Compound; Space group; System; Theory; Remark; Result
AlN; P63mc, #186; Al-site vacancy at the screw-type threading dislocation with Burgers vector c, [0001] Burgers vector, [0001] line, energetically preferred core among those found, defect–defect distance along the line 10.0 Å; HSE06 on r2SCAN geometries; not checked against measurements; "most stable charge state (at the core, Fermi level at mid-gap) 1 e; most stable charge state (in the bulk, Fermi level at mid-gap) -2 e; transition level above the bulk valence band (+1/-1, at the core) 2.98 eV; transition level above the bulk valence band (+1/0, in the bulk) 1.02 eV; transition level above the bulk valence band (0/-1, in the bulk) 2.05 eV; transition level above the bulk valence band (-1/-2, in the bulk) 2.35 eV"
a-In-Ga-O (cation ratio In:Ga = 3:1); -; "O atom (bonded to 2 In and 2 Ga; to 2 In and 1 Ga without the defect; 3.19 Å from the defect) at an O vacancy (charge 0; the missing O was bonded to 2 In and 1 Ga; nearest metals Ga at 1.6 Å, In at 2.0 Å, In at 2.6 Å, In at 2.9 Å and In at 3.7 Å)"; LAK on r2SCAN geometries; "such values missed their lab check; a learned potential made the glass"; quadrupole coupling C_Q of ¹⁷O 2.68 MHz
gaseous SiMe2; -; name: dimethylsilicon; CCSD(T)//ωB97X-D3(BJ); -; adiabatic electron affinity 0.45 eV
single N-for-O substitution in amorphous-phase InGaZnO4; -; at EF = E_CBM, against ½N2 and ½O2; HISS; "a learned potential made the glass; not checked against measurements, and a related check on crystals missed; a single hole may be bound too weakly"; standard deviation over sites of the formation energy (charge 0) 0.24 eV
CH3CH2CH2(ads) → CH3CH2CH(ads) + H(ads) on the Ru(0001) surface; -; -; r2SCAN+rVV10//rev-vdW-DF2; the same calculation in rev-vdW-DF2 missed its lab check; activation barrier from the adsorbed reactant 0.25 eV
CH2CCHC adsorbed on Al-terminated θ-CuAl2(001); -; -; rev-vdW-DF2; the surface itself rearranges; "net Bader charge on the adsorbate -3.16 e; work function change on adsorption (one adsorbate per 1.46 nm²) -0.09 eV; highest harmonic wavenumber of the adsorbate 2965 cm-1"
a-In-Zn-O (cation ratio In:Zn = 5:1); -; "H atom (of a hydroxyl; nearest O at 0.966 and 2.24 Å; its O has Zn at 2.03 Å (which has 5 O), In at 2.15 Å (5 O), In at 2.30 Å (6 O)) at an O vacancy holding two H (charge +2; as one H on metal and a hydroxyl; the missing O was bonded to 4 In and 1 Zn; nearest metals Zn at 2.0 Å, In at 2.3 Å, In at 2.6 Å, In at 2.7 Å and In at 2.8 Å)"; DFT-r2SCAN; "such values missed their lab check, which had only other elements; a learned potential made the glass"; "quadrupole coupling C_Q of ²H 0.298 MHz; field-gradient asymmetry η 0.01"
Mo(110) with one threefold-site O atom per two top-layer Mo atoms (2×1 periodicity); -; "B atom (bonded to 4 H and B; 2.5 Å above the adsorbate-free surface's top heavy atom) of intact adsorbed B2H6, θ = 0.89 nm⁻²"; PBEsol ΔSCF on r2SCAN+rVV10 geometries; "not checked against measurements; at best metastable, as a reacted form is lower"; core-level B 1s binding-energy shift (relative to B bonded to 4 H and B in gaseous B2H6, after adding the adsorbate-free surface's work function) -1.95 eV
single Li atom on freestanding 1H-phase NbS2 monolayer with two S vacancies on opposite faces at nearest sites; -; -; r2SCAN+rVV10 on rev-vdW-DF2 geometries; "this method missed its lab check; noisy, as this method makes the sheet falsely magnetic"; "energy relative to the free atom (at the transition state for passing through) -0.70 eV; energy relative to an adatom on the pristine sheet (at the transition state for passing through) 2.96 eV"
NbRuB; Pmma; r2SCAN structure, axes b < c < a; LAK; -; "ballistic conductance per area (across the (001) plane) 0.285 ×10¹⁵ S/m²; ballistic conductance per area (across the (100) plane) 0.358 ×10¹⁵ S/m²; ballistic conductance per area (across the (010) plane) 0.738 ×10¹⁵ S/m²; ballistic conductance per area (across the (110) plane) 0.721 ×10¹⁵ S/m²; ballistic conductance per area (across the (101) plane) 0.321 ×10¹⁵ S/m²; ballistic conductance per area (across the (011) plane) 0.677 ×10¹⁵ S/m²"
amorphous hydrogenated silicon carbide (a-SiC:H) containing 42 at.% hydrogen (Si40C44H60 model); -; reaction Si-C + NH3 → Si-NH2 + H-C of one molecule with one Si-C bond, at one typical 1.88 Å bond of the attacked SiC4 unit, leaving-group C attached to 2 H and 2 Si, its other bonds at 107°, 108° and 111° to this one; transition-state theory on r2SCAN+rVV10; "not checked against measurements; the glass is a bond-switching model; no tunnelling or back reaction"; log10 of the prefactor in s⁻¹ (including the zero-point term, 900 °C) 10.9
pristine W(110); -; "reaction Hf(NMe2)4 → Hf(NMe2)3* + NMe2* (Hf(NMe2)4 = tetrakis(dimethylamido)hafnium) at a full inhibitor layer of HCOOH (bound by HCOOH → CHO2* + ½ H2; 7.4 per nm²), 1.48 nm² supercell, gas pressure 10 Pa"; transition-state theory on rev-vdW-DF2//r2SCAN+rVV10; "not checked against measurements; from a constrained structure, not a true saddle; the final products' energy is unknown; the inhibitors move aside, over an unknown barrier; with estimated vibrations"; "log10 of the net rate per site in s⁻¹, ignoring competing reactions (150 °C) -40.3; log10 of the net rate per site in s⁻¹, ignoring competing reactions (250 °C) -33.9; log10 of the net rate per site in s⁻¹, ignoring competing reactions (350 °C) -29.6"
CH3C adlayer on the Si-terminated (10-11) surface of hexagonal MoSi2; -; 1.07 nm² surface supercell; rev-vdW-DF2; -; "work function (0.9 per nm²) 4.82 eV; mean Bader charge per adsorbate (0.9 per nm²) -1.68 e; work function (2.8 per nm²) 4.50 eV; mean Bader charge per adsorbate (2.8 per nm²) -1.57 e; work function (3.7 per nm²) 4.39 eV; mean Bader charge per adsorbate (3.7 per nm²) -1.58 e"
amorphous 1:4:1 indium-gallium-zinc oxide; -; "O atom (neighbours Ga at 1.82 Å (which has 3 O), Ga at 1.99 Å (5 O), In at 2.18 Å (5 O); 5.64 Å from the defect) at an O vacancy holding one H (charge 0; as H on metal; the missing O was bonded to 1 In, 1 Ga and 2 Zn; nearest metals Zn at 1.7 Å, Zn at 1.9 Å, Ga at 2.2 Å, In at 2.4 Å and Ga at 3.5 Å)"; LAK on r2SCAN geometries; "not checked against measurements; a learned potential made the glass; this form is never the stable one in HSE06"; "isotropic ¹⁷O hyperfine coupling -51.1 MHz; principal ¹⁷O hyperfine value (smallest in size) -34.7 MHz; principal ¹⁷O hyperfine value (middle in size) -35.4 MHz; principal ¹⁷O hyperfine value (largest in size) -83.2 MHz"
amorphous 2:1:1 indium-gallium-zinc oxide; -; "Zn atom (bonded to 5 O; 3.70 Å from the defect) at an O vacancy holding one H (charge -1; as H on metal; the missing O was bonded to 2 In and 1 Ga; nearest metals Ga at 1.5 Å, In at 1.7 Å, In at 2.3 Å, Ga at 3.8 Å and In at 3.9 Å)"; DFT-r2SCAN; "not checked against measurements; a learned potential made the glass; metals trap two of the electrons, and in HSE06 such forms are almost never as stable as charge +1; without the cell's charged background, about 0.2 eV higher per unit of positive charge; with the core hole its sign may differ"; "initial-state Zn 1s binding-energy shift (relative to its element's mean in the defect-free film) -0.24 eV; initial-state Zn 1s binding-energy shift (relative to the same atom without the defect) -0.20 eV"
Si(110), with one H on each top Si atom versus amorphous HfO2 with 6.7 OH per nm²; -; "initial uptake of MoO2Cl2 after the inhibitor butanethiol (100 Pa; a full layer wherever it stays), gas-phase precursor at a pressure of 10 Pa"; transition-state theory on rev-vdW-DF2//r2SCAN+rVV10 (no better than guessing on published processes); "this method missed its lab check on sticking probabilities; first steps on ideal surfaces, not a film's selectivity; one patch of a glass that a learned potential made; the limits are for a further step that takes 1 s or no time; this approach missed its lab check on selectivity; uptake on H-terminated Si(110) is rough"; "lower limit of log10 of the uptake rate on H-terminated Si(110) over that on HfO2 (250 °C) -10.3; upper limit of log10 of the uptake rate on H-terminated Si(110) over that on HfO2 (250 °C) -5.1"
amorphous HfO2 with 6.7 OH per nm²; -; pentakis(dimethylamido)tantalum adsorbed, 1.19 nm² cell; optB88-vdW//r2SCAN+rVV10; "not checked against measurements; a lower, reacted state exists; one patch of a glass that a learned potential made"; molecular adsorption energy (negative if bound) -1.41 eV
Cu; Fm-3m, #225; Cl-F complex formed by replacing two Cu atoms with one Cl and one F, 108-atom host supercell; RPBE on rescaled r2SCAN geometries; "the same calculation in r2SCAN missed its lab check on indium's pairs in Cu and Ag; the two sharing one site, which wasn't tried, may be lower"; binding energy (of the most stable configuration found, positive if they attract) 0.679 eV
perovskite modification of BaZrO3; -; (001) epitaxial film at a biaxial misfit strain of -2%, I4/mcm phase, pseudocubic axes chosen so that a ≤ b; PBEsol on r2SCAN+rVV10 geometries; not checked against measurements; "mean Born effective charge of Ba along a 2.70 e; mean Born effective charge of Ba along b 2.70 e; mean Born effective charge of Ba along c 2.82 e; mean Born effective charge of Zr along a 6.19 e; mean Born effective charge of Zr along b 6.19 e; mean Born effective charge of Zr along c 5.90 e"
pristine rutile TiO2(110); -; reaction Ti* + 4 Hhfac(g) → Ti vacancy holding 4 H + Ti(hfac)4(g) at a top Ti atom (originally bonded to 5 O), surface unit cell of 1.15 nm²; rev-vdW-DF2//r2SCAN+rVV10; "r2SCAN+rVV10 missed its lab check on which materials etch; sensitive to the slab's thickness"; overall reaction energy per atom removed -1.43 eV
H-terminated Si(111) (one H per surface Si atom); -; etch step (*Si)SiHCl2 + H2O(g) → *SiH + SiHCl2(OH)(g) (H2O breaking the last Si-Si back bond), 1.15 nm² supercell; transition-state theory on r2SCAN+rVV10; this method missed its lab check on barriers; "log10 of the rate of crossing the barrier in s⁻¹ (from the gas at 1 Torr, per free site, 25 °C) -18.1; log10 of the rate of crossing the barrier in s⁻¹ (from the gas at 1 Torr, per free site, 250 °C) -9.3; log10 of the rate of crossing the barrier in s⁻¹ (from the gas at 1 Torr, per free site, 600 °C) -4.5; log10 of the rate constant of crossing the barrier in s⁻¹ (from the adsorbed state, 25 °C) -12.7; log10 of the rate constant of crossing the barrier in s⁻¹ (from the adsorbed state, 250 °C) -2.9"
dissociation of adsorbed SiFI3 into adsorbed SiFI2 and an adsorbed I atom on Si-terminated MnP-type RhSi(011) (axes b < a < c); -; -; RPBE//rev-vdW-DF2; "no saddle, as the path falls straight to the products; the reactant is unbound in this method, so this means little"; energy of the proposed path's top above the adsorbed reactant 0.03 eV
a-In-Ga-O (cation ratio In:Ga = 1:1); -; "O atom (bonded to 1 In and 2 Ga; 3.63 Å from the defect) at interstitial H (charge -1; as H on metal; nearest metals In at 1.8 Å, Ga at 2.7 Å, In at 2.8 Å, Ga at 2.9 Å and Ga at 3.1 Å)"; LAK on r2SCAN geometries; "such values missed their lab check; a learned potential made the glass; usually not the lowest form at this charge"; quadrupole coupling C_Q of ¹⁷O 4.83 MHz
vapor-phase ligand metathesis of WBr5 with BH3 giving WHBr4 and BH2Br; -; -; r2SCAN-D4//ωB97X-D3(BJ); "not checked against measurements; strong spin-orbit coupling is left out"; reaction enthalpy at 298 K -12.1 kJ/mol